compound & space group & system & theory & remark & result \\
\hline
gaseous WOCl4(thf) & - & name: tetrachlorooxo(tetrahydrofuran)tungsten & binary-encounter-Bethe (BEB) theory on Hartree-Fock orbitals with an ωB97M-V threshold & not checked against measurements; its ionization threshold is unsure & maximum total ionisation cross section by electron impact 27.2 Å²; electron energy E_max at peak ionization cross section 79 eV \\
aqueous cleavage of the Si-O bond of Si(OH)3-OGe(OH)3 (a cluster model of SiGe's oxide) by OH⁻ with N(CH3)4⁺ & - & 3 further explicit waters, etchant at 1 mol/L, its parts already together, associative path & B3LYP-D4/C-PCM & this method missed its lab check & ΔG at 25 °C from the lower to the upper of the two points defining the ωB97M-V barrier 64.9 kJ mol⁻¹ \\
amorphous In-Ga oxide (In:Ga = 1:2) & - & H atom (neighbours Ga at 1.56 Å (which has 4 O); nearest O at 2.62 and 2.63 Å; H at 2.29 Å) at an O vacancy holding two H (charge 0; as two H on metals; the missing O was bonded to 3 Ga; nearest metals Ga at 1.9 Å, Ga at 2.3 Å, Ga at 2.4 Å, Ga at 2.9 Å and Ga at 3.0 Å) & r2SCAN & such values missed their lab check, which had only other elements; a learned potential made the glass & C_Q(²H) 0.078 MHz; electric field gradient asymmetry parameter 0.08 \\
3C-GaP & - & Ta_Ga, charge +2, atom: P with 1 Ta at 2.39 Å and 3 Ga at 2.44 Å, 2.4 Å from the defect & HSE06 ΔSCF on r2SCAN geometries & such values missed their lab check, which had only other elements; one k-point can split like atoms by about 0.3 eV & ΔE_B(P 2p) relative to the perfect crystal 0.72 eV \\
amorphous InGaZnO_x (In/Ga/Zn molar ratio 5/1/6) & - & O atom (neighbours Ga at 1.89 Å (which has 4 O), Zn at 1.96 Å (4 O), In at 2.24 Å (5 O), Zn at 2.27 Å (5 O)), defect-free, quenched sample 6 & LAK ΔSCF on r2SCAN geometries & not checked against measurements; a learned potential made the glass & O 1s BE shift vs. mean O BE of the defect-free film 0.42 eV \\
Al3Sc & Pm-3m & L12 structure, under a constant hydrostatic pressure of 4 GPa, in tension along [100], other stresses relaxed, stress and strain counted from the hydrostatic state & r2SCAN & past the first instability in r2SCAN & stiffness of the softest long-wavelength acoustic mode at a tensile strain of 15% 0.5 GPa; stiffness of the softest long-wavelength acoustic mode at a tensile strain of 25% 4.6 GPa \\
AlCl adsorbed on Al/Co-terminated CoAl(110) precovered with 5.5 P per nm² & - & 0.91 nm² cell & optB88-vdW//rev-vdW-DF2 & the same calculation in rev-vdW-DF2 missed its lab check on clean surfaces & adsorption energy (negative values indicate binding) -2.75 eV; coverage-induced change in adsorption energy from the clean surface (positive if weaker) 0.17 eV \\
clean (100)-oriented MgO surface & - & C atom (bonded to O and Co; one of 2 alike) of intact adsorbed CoCp(CO)2, coverage 0.71 per nm² & PBEsol ΔSCF on r2SCAN+rVV10 geometries & not checked against measurements; less sure, as electrons probably drifted into a level that the hole pulls down & core-level C 1s binding-energy shift (relative to C bonded to O and Co in gaseous CoCp(CO)2) -0.40 eV \\
HBr adsorbed on fluorinated bixbyite Y₂O₃(111) with 9.3 F per nm² & - & coverage 0.52 per nm², intact & r2SCAN+rVV10 & not checked against measurements; partly dissociated, with a bond stretched by over 18%; one of several forms of this termination; at best metastable, as a reacted form is lower in r2SCAN+rVV10; a bond of the surface opens & E_ads (negative for stable adsorption) -0.57 eV \\
amorphous In-Ga-Zn oxide (In:Ga:Zn = 1:3:6) & - & O atom (bonded to 3 Ga; 3.06 Å from the defect) at an O vacancy (charge +2; the missing O was bonded to 1 Ga and 3 Zn; nearest metals Ga at 2.0 Å, Zn at 2.1 Å, Zn at 2.7 Å, Zn at 2.8 Å and Ga at 3.4 Å) & r2SCAN & such values missed their lab check; a learned potential made the glass & C_Q(¹⁷O) 4.09 MHz; electric field gradient asymmetry parameter 0.48 \\
ordered Hf₀.₅Zr₀.₅O₂ & P-1 & Ba_Hf, an ordered alloy & r2SCAN with HSE06 band edges + a polaron self-interaction correction & a charge may not be stable; such peaks were too low in GaN & photoluminescence peak energy for radiative recombination of a conduction-band electron with the defect in charge state -1 2.46 eV \\
gaseous MoOCl(OtBu) & - & name: (tert-butoxo)chlorooxomolybdenum & G0W0@ωB97X-D3(BJ)//ωB97X-D3(BJ) & not checked against measurements & electron binding energy of occupied level 13, numbered downward from the highest with degenerate levels taken together 13.6 eV; electron binding energy of occupied level 14, numbered downward from the highest with degenerate levels taken together 13.6 eV; electron binding energy of occupied level 15, numbered downward from the highest with degenerate levels taken together 13.7 eV; electron binding energy of occupied level 16, numbered downward from the highest with degenerate levels taken together 14.0 eV; electron binding energy of occupied level 17, numbered downward from the highest with degenerate levels taken together 14.1 eV; electron binding energy of occupied level 18, numbered downward from the highest with degenerate levels taken together 14.3 eV \\
α-quartz GeO₂ & - & interstitial As (Asᵢ) diffusion, path: the lowest for long-range travel, charge -1 & r2SCAN & a rival form or path lies close; not checked against measurements & migration volume ΔV_m = ∂E_m/∂P 8.9 Å3; dE_m/dε for in-plane biaxial strain, (001) plane (ε > 0 in tension) -51 meV/%; smallest signed change in migration barrier per unit tensile strain over all orientations, uniaxial stress along [100] -74 meV/%; maximum strain derivative of the migration barrier over orientations, uniaxial stress along [100] (tensile strain positive) 20 meV/% \\
ZrF₄ (β polymorph), (-111) surface & - & ligand transfer F* + TiCl4 → Cl* + TiFCl3, which hands Cl to a top Zr atom (originally bonded to 6 F), 1.80 nm² cell & transition-state theory on r2SCAN+rVV10 & this method missed its lab check on barriers; a higher saddle may lie on the way; the products lie above the transition state & log10 r (r in s⁻¹ per free site) from the gas phase at 1 Torr, 150 °C 3.1; log10 r (r in s⁻¹ per free site) from the gas phase at 1 Torr, 250 °C 2.6; log10 r (r in s⁻¹ per free site) from the gas phase at 1 Torr, 350 °C 2.4; base-10 logarithm of the forward rate constant in s⁻¹ at 150 °C, with the adsorbed state as the initial state 9.1; base-10 logarithm of the forward rate constant in s⁻¹ at 250 °C, with the adsorbed state as the initial state 9.6; base-10 logarithm of the forward rate constant in s⁻¹ at 350 °C, with the adsorbed state as the initial state 10.0 \\
a shorted capacitor of polar (Pca21) ZrO2 (111) between Ru(0001) electrodes & - & 6 cation planes thick, hcp Ru strained to fit the film, abrupt single-domain model, polarization counted from cubic fluorite, with 1/2 O added for each outermost cation at its top interface, polarized away from the top interface & PBEsol on r2SCAN+rVV10 geometries & the same calculation in HSE06 missed its lab check & φ_Bn at the interface where P points from the electrode into the film 1.80 eV; Φ_n (P pointing toward the interface) 1.62 eV; p-type Schottky barrier with polarisation pointing away from the interface 2.01 eV; p-type SBH (polarization into the interface) 2.19 eV \\
lone Fe adatom at a step of Ta(110) whose edge runs along a close-packed row & - & - & RPBE & - & energy at the lower step edge relative to the terrace -0.572 eV \\
C & Fd-3m & O_C-O_C pair, charge -1, spin 1/2, about Cs symmetry, nucleus: C with 3 C at 1.46 to 1.47 Å, 4.36 Å from the atom with the most spin & PBEsol on HSE06 geometries & - & A_iso(¹³C) 50.9 MHz; ¹³C anisotropic hyperfine parameter b (A∥ = a + 2b) 21.9 MHz; net spin within the atom's Voronoi cell 0.189 electrons \\
a-SiO₂ (4.1 OH/nm²) & - & band of the bend of OH bonded to Si (mixed with the motion of the slab's own bonds; the 3rd highest in wavenumber of 3 such; one mode per cell) at the reacting site after the step O-H* + O-MoCl4* → (O)2MoCl3* + HCl (earlier: MoCl5 binds at O-H and loses Cl as HCl), 1.5 nm² cell & PBEsol & such values missed their lab check in r2SCAN+rVV10; one small patch, and a learned potential made the glass; another conformer than in r2SCAN+rVV10; the product may have lower forms & wave number (harmonic) 870 cm^-1 \\
amorphous Si₃N₄ bearing 4.3 NH₂ groups and 4.3 NH groups per square nanometer & - & C atom (in C11H20O2; bonded to 2 C and O) of reacted 2,2,6,6-tetramethyl-3,5-heptanedione (enol) (inserted into a surface Si-N bond), coverage 0.43 per nm² & r2SCAN ΔSCF on r2SCAN+rVV10 geometries & its lab check passed, but had no case like this; one small patch, and a learned potential made the glass; the surface is metastable, as it has a lower form; other products may be lower & C 1s binding energy (referenced to the vacuum level of the adsorbate-free surface, calibrated to one measured line) 290.14 eV \\
amorphous In-Ga-Zn oxide (In:Ga:Zn = 10:1:1) & - & O atom (neighbours Ga at 1.85 Å (which has 4 O), In at 2.15 Å (6 O), In at 2.17 Å (5 O), In at 2.31 Å (6 O)), defect-free, quenched sample 5, 1 eV broadening, energy scale calibrated to ZnO's measured peak & r2SCAN with a full core hole & such values missed their lab check; a learned potential made the glass & oxygen K-edge photoabsorption onset (defined by σ reaching 0.25 Mb) 532.09 eV; O K-edge XAS centroid (528–548 eV) 538.74 eV; O K-edge NEXAFS peak position (1st of 2) 534.3 eV; position of the 2nd of 2 oxygen K-edge absorption peaks 540.7 eV \\
one O atom on free-standing graphene with a four-atom hole (one C and its three neighbours) whose 6 rim atoms each carry one H & - & - & RPBE-D3(0) on r2SCAN+rVV10 geometries & r2SCAN+rVV10 missed the one such barrier measured; only between two bound sites, not for getting free; partly strain, at r2SCAN+rVV10's lattice constant & energy barrier from its landing spot through the sheet to the opposite side 2.70 eV \\
an O vacancy holding two H in amorphous In-Zn oxide (In:Zn = 1:5) & - & mean over sites & HISS + transition-state theory with r2SCAN prefactors & a learned potential made the glass; not checked against measurements; in r2SCAN it would probably ionise first at some sites; a larger cell would probably lower r2SCAN's barrier at most sites & log₁₀(k/s⁻¹), 2 M–H → H₂ via the lowest barrier, charge state 0, 100 °C -8.5; log₁₀(k/s⁻¹), 2 M–H → H₂ via the lowest barrier, charge state 0, 250 °C -2.2; log₁₀(k/s⁻¹), 2 M–H → H₂ via the lowest barrier, charge state 0, 400 °C 1.3 \\
a shorted capacitor of wurtzite Al0.67Sc0.33N (0001) between Ti-ended TiN(111) electrodes & - & 8 cation planes thick, ordered alloy with zigzag chains of the rarer cation, rock-salt TiN strained to fit the film, abrupt single-domain model, with Ta in place of the metal of the electrode's first plane at its top interface, at the bottom electrode & TASK on r2SCAN+rVV10 geometries & the same calculation in r2SCAN+rVV10 missed its lab check; the electrode is strained by up to 5.6%; an electrode reconstructed; includes any change in the interface's bonding & change in electron Schottky barrier height on polarization reversal (P away from minus toward the electrode) -1.16 eV \\
amorphous InGaZnO_x (In/Ga/Zn molar ratio 5/1/3) & - & O atom (bonded to 3 In and 1 Zn; 3.69 Å from the defect) at an O vacancy (charge 0; the missing O was bonded to 4 In; nearest metals In at 1.8 Å, In at 1.9 Å, In at 1.9 Å, In at 3.6 Å and In at 3.7 Å) & r2SCAN & not checked against measurements; a learned potential made the glass; with the core hole its sign may differ & initial-state O 1s core-level binding energy shift relative to the O average in the defect-free film 0.00 eV; O 1s binding energy shift without final-state effects, relative to the same atom in the absence of the defect -0.01 eV \\
amorphous In-Ga-Zn oxide (In:Ga:Zn = 2:1:3) & - & Zn atom (neighbours O at 1.92, 1.93 and 2.04 Å; H at 1.69 Å; nearest metal In at 2.76 Å; 1.69 Å from the defect) at an O vacancy holding one H (charge +1; as H on metal; the missing O was bonded to 1 In, 1 Ga and 1 Zn; nearest metals Zn at 1.9 Å, In at 2.2 Å, In at 3.0 Å, Zn at 3.1 Å and Zn at 3.1 Å) & r2SCAN & not checked against measurements; a learned potential made the glass; includes a lasting rearrangement of the glass; without the cell's charged background, about 0.2 eV higher per unit of positive charge; with the core hole its sign may differ & initial-state Zn 1s core-level binding energy shift relative to the Zn average in the defect-free film 0.41 eV; Zn 1s binding energy shift without final-state effects, relative to the same atom in the absence of the defect 0.52 eV \\
amorphous In-Ga-Zn oxide (In:Ga:Zn = 1:2:1) & - & O atom (of a hydroxyl; neighbours Ga at 1.88 Å (which has 4 O), In at 2.21 Å (6 O); H at 1.000 Å; 1.0 Å from the defect) at interstitial H (charge +1; as a hydroxyl; nearest metals Ga at 2.3 Å, In at 2.6 Å, Ga at 2.8 Å, Ga at 2.8 Å and Ga at 2.9 Å) & LAK with a full core hole on r2SCAN geometries & such values missed their lab check; a learned potential made the glass & chemical shift of the O K absorption edge onset vs. the same atom with the defect absent 2.16 eV; O K-edge absorption centroid shift relative to the same atom without the defect 1.28 eV \\
biaxially strained GaN(10-10) (+1.5% in plane, otherwise clean) & - & reaction NH3(g) + CH3* → NH2* + CH4(g) (exchange with a surface group; the molecule's H atom bonds to the surface group's C atom, and the rest of the molecule stays on the surface) at a surface Ga atom, a neighbouring N bears H, 1.35 nm² cell & transition-state theory on ωB97M-V//r2SCAN+rVV10 & not checked against measurements & log10 r (r in s⁻¹ per free site), from the gas phase at 1 Torr and 700 °C 1.2; log10 r (r in s⁻¹ per free site), from the gas phase at 1 Torr and 900 °C 1.3; log10 r (r in s⁻¹ per free site), from the gas phase at 1 Torr and 1100 °C 1.5; base-10 logarithm of the rate constant (s⁻¹) at 700 °C, with the adsorbed state as the initial state 4.6; base-10 logarithm of the rate constant (s⁻¹) at 900 °C, with the adsorbed state as the initial state 6.1; base-10 logarithm of the rate constant (s⁻¹) at 1100 °C, with the adsorbed state as the initial state 7.1 \\
wet-chemical Ge-Si bond oxidation in SiGe (GeH(OH)₂-SiH₃ cluster) by aqueous H₂O₂ containing NH₃ & - & 3 further explicit waters, etchant at 1 mol/L, its parts already together, multistep oxidation & r2SCAN-D4/SMD//B3LYP-D4 & this method missed its lab check & free energy of the pre-reaction complex with respect to the isolated reactants at 25 °C 11.5 kJ mol⁻¹; G_rel of the Si–O bond-forming, H-transfer transition state TS1 (25 °C, zero at separated reactants) 39.0 kJ mol⁻¹; Gibbs energy change on forming the intermediate (bond not yet broken) from the isolated reactants at 25 °C 31.3 kJ mol⁻¹; Gibbs energy of the second transition state relative to the separated reactants (Ge-O forms, Ge-Si breaks, O-O breaks and 2 H transfers, 25 °C) 20.8 kJ/mol; ΔG(separated reactants → product complex) at 25 °C -437.9 kJ mol⁻¹ \\
clean Cu(111) surface after addition of 13.7 S/nm² & - & recoil ejection of S from the surface, kick along the outward normal to the S atom, which has 4 S-Cu bonds to the surface and is outermost, 0.66 nm² cell at 0 K, one trajectory after a recoil of 7.492 eV & r2SCAN molecular dynamics & - & attractive force drawing S back to the surface after 127.1 fs 0.21 eV/Å \\
a bilayer of PtSSe (S-Pt-Se from the bottom) on PtSe2 in AbC CbA stacking & - & sites lettered from the bottom, anions in capitals, strained to a common lattice & optB86b-vdW & not checked against measurements & ΔV (top vacuum − bottom vacuum) 584.4 mV \\
the reaction Zr(N(CH3)2)4(g) + Si2H6(g) → ZrSi2(s) + 4 CH3NCH2(g) + 5 H2(g) & - & - & optB88-vdW//rev-vdW-DF2 & this method missed its lab check, putting depositions too far uphill & electronic reaction energy ΔE_r 4.41 eV; reaction free energy at 200 °C with each gas at 1 bar -0.54 eV; reaction free energy at 300 °C with each gas at 1 bar -1.41 eV; reaction free energy at 400 °C with each gas at 1 bar -2.28 eV \\
4H-SiC & P63mc & B on C's site next to interstitial F, 4H polytype, charge +1, Cs symmetry, atom: the defect's F, with 1 B and 1 Si as neighbours & r2SCAN & - & on-site force constant along the stiffest axis (all other atoms fixed) 41.3 eV/Å²; on-site force constant along the intermediate principal axis (all other atoms fixed) 5.02 eV/Å²; minimum principal value of the onsite force-constant tensor Φ_ii (all other atoms clamped) 2.93 eV/Å² \\